Formula	Space group	Functional	Mixing energy relative to Mg3S2Se and Mg3S2Te in the Cm structure [meV/atom]
Mg6S4TeSe	P1	r²SCAN	0.448